compound & symmetry & functional & result \\
\hline
Sc6MgIn5 & Immm & r2SCAN & nearest neighbours (Sc–In) 2.99 Å; nearest neighbours (Sc–Mg) 3.10 Å \\
LiCeSnBr6 & P-31c & r2SCAN+U & nearest neighbours (Li–Br) 2.77 Å; nearest neighbours (Ce–Br) 2.92 Å; nearest neighbours (Sn–Br) 2.99 Å \\